Computed values

A neutral Ag vacancy (site 4 of 4) in Ag7Cu2 in C2/m (27-atom cell) was studied in HSE06, where its density of states within about 0.4 eV of the Fermi level equals 0.224 states/eV per atom. Within PBEsol, a neutral Zr monovacancy (VZr) (13-fold site) in intermetallic Zr3Co2Au in P4/mmm (24-atom supercell) is found to have a density of states within about 0.4 eV of the Fermi level of 0.983 states/eV per atom, a spin polarisation near the Fermi level of 1.73 %, a net spin moment of the cell of 3.391 μB and a largest spin moment on one atom of 0.811 μB. A neutral W monovacancy (VW) (site 3 of 3) in niobium tungsten molybdenum carbide Nb2W3MoC6 in Pmm2 (48-atom supercell) was studied in N12, where its density of states within about 0.4 eV of the Fermi level equals 0.451 states/eV per atom. Within PBEsol, intermetallic Pd3Au4Bi in I4/mmm is found to have a density of states within about 0.4 eV of the Fermi level of 0.499 states/eV per atom. Within PBEsol, Zn replacing Al (ZnAl) (next to 6 Al and 6 Co) in intermetallic Co2NiAl in R3m (25% Zn doping) is found to have a density of states within about 0.4 eV of the Fermi level of 1.021 states/eV per atom, a spin polarisation near the Fermi level of -45.80 %, a net spin moment of the cell of 12.78 μB and a largest spin moment on one atom of 1.719 μB. Nb4B2SnGe in P-6m2 was studied in r2SCAN, where its density of states within about 0.4 eV of the Fermi level equals 0.444 states/eV per atom. A neutral Y-on-Mg antisite (YMg) in intermetallic MgYSn2 in I-42m (32-atom supercell) was studied in r2SCAN, where its density of states within about 0.4 eV of the Fermi level equals 0.276 states/eV per atom. Ge replacing C (GeC) (next to 1 Nb and 3 Ta) in Ta2NbSiC4 in P3m1 (1 out of 16) was studied in r2SCAN+SOC, where its density of states within about 0.4 eV of the Fermi level equals 0.362 states/eV per atom. Within HSE06, As replacing N (AsN) in Hf4TiCN4 in I4/m (1 out of 16) is found to have a density of states within about 0.4 eV of the Fermi level of 0.260 states/eV per atom. intermetallic CaPd2Ag4 in I4/mmm was studied in WC, where its density of states within about 0.4 eV of the Fermi level equals 0.349 states/eV per atom. the lanthanum platinum copper silicide La2Pt4CuSi3 in C222 was studied in r2SCAN, where its density of states within about 0.4 eV of the Fermi level equals 0.479 states/eV per atom. Within SCAN, Co2NbGe2 in I4/mmm is found to have a density of states within about 0.4 eV of the Fermi level of 0.585 states/eV per atom. A neutral Pd monovacancy (VPd) (10-fold site) in Pd7ZnAs2Te2 in I4/mmm (24-atom supercell) was studied in r2SCAN, where its density of states within about 0.4 eV of the Fermi level equals 0.415 states/eV per atom. A neutral Ni vacancy (next to 5 Si and 3 Ti) in Ti2CoNi2Si4 in P3m1 (36-atom cell) was studied in SOGGA, where its density of states within about 0.4 eV of the Fermi level equals 0.378 states/eV per atom. Within r2SCAN+SOC, cupric oxide (CuO) in P42/mmc is found to have a density of states within about 0.4 eV of the Fermi level of 0.569 states/eV per atom. Within HSE06, a neutral Al-on-Mg antisite (AlMg) (10-fold site) in intermetallic BaMg8Al4 in I4/mmm (52-atom supercell) is found to have a density of states within about 0.4 eV of the Fermi level of 0.339 states/eV per atom. Within HSE06, Ga substituting for B in Cr2B in I4/mcm (1 in 8) is found to have a density of states within about 0.4 eV of the Fermi level of 0.472 states/eV per atom. Pb replacing Sn (PbSn) in intermetallic TiNbZnSn in Pmmm (1 out of 8) was studied in HSE06, where its density of states within about 0.4 eV of the Fermi level equals 0.373 states/eV per atom. Within r2SCAN, intermetallic BaRhZn2 in R3m is found to have a density of states within about 0.4 eV of the Fermi level of 0.483 states/eV per atom. Within LDA, P replacing N (PN) (site 1 of 2) in In5N3As2 in R-3m (11.1% P doping) (remark: doubtful: the cells may differ in a second way, such as a distortion that only some of them made, so their differences needn't come from the stated change) is found to have a density of states within about 0.4 eV of the Fermi level of 0.268 states/eV per atom. Within PBEsol, a neutral Al monovacancy (VAl) in intermetallic AuCu3Al2 in C2/c (48-atom supercell) is found to have a density of states within about 0.4 eV of the Fermi level of 0.240 states/eV per atom. P replacing O (PO) (next to 2 Ru) in barium zirconium ruthenium oxide Ba3ZrRu2O9 in P63/mmc (1 out of 18) was studied in r2SCAN+D3(BJ)-ATM, where its density of states within about 0.4 eV of the Fermi level equals 0.401 states/eV per atom. Within PBEsol, Ta replacing Sc (TaSc) (10-fold site) in scandium iron silicide Sc3FeSi3 in C2/m (1 out of 18) is found to have a density of states within about 0.4 eV of the Fermi level of 0.637 states/eV per atom. A neutral Co-on-Mn antisite (CoMn) (next to 4 Co, 4 Ni and 4 Pt) in intermetallic Mn3Co2Pt2Ni5 in Pm (24-atom supercell) was studied in r2SCAN, where its density of states within about 0.4 eV of the Fermi level equals 0.636 states/eV per atom, its spin polarisation near the Fermi level equals -48.29 %, its net spin moment of the cell equals 37.35 μB and its largest spin moment on one atom equals 3.787 μB. Within HSE06, intermetallic Ir4Rh in C2/m is found to have a density of states within about 0.4 eV of the Fermi level of 0.769 states/eV per atom. Within TASK, intermetallic IrCu2Al3 in P4/mmm is found to have a density of states within about 0.4 eV of the Fermi level of 0.273 states/eV per atom. A neutral Cu-on-Sb antisite (CuSb) in AgCuSbS4 in Imma (28-atom supercell) was studied in r2SCAN, where its density of states within about 0.4 eV of the Fermi level equals 0.462 states/eV per atom. Pd7InSb2 in I4/mmm was studied in MVS, where its density of states within about 0.4 eV of the Fermi level equals 0.336 states/eV per atom. Within LDA, a neutral Ba monovacancy (VBa) (site 1 of 2) in barium tantalum tin oxide Ba3TaSn2O9 in P2/m (30-atom supercell) is found to have a density of states within about 0.4 eV of the Fermi level of 0.022 states/eV per atom. P substituting for O in Y3O in R-3c (1 in 8) was studied in PBEsol, where its density of states within about 0.4 eV of the Fermi level equals 1.091 states/eV per atom. Within PBEsol, intermetallic Nb2MoNi in P4/mmm is found to have a density of states within about 0.4 eV of the Fermi level of 0.944 states/eV per atom. A neutral Pt vacancy (site 1 of 5) in Pt5Se8Te2 in P3m1 (45-atom cell) was studied in LDA, where its density of states within about 0.4 eV of the Fermi level equals 0.358 states/eV per atom.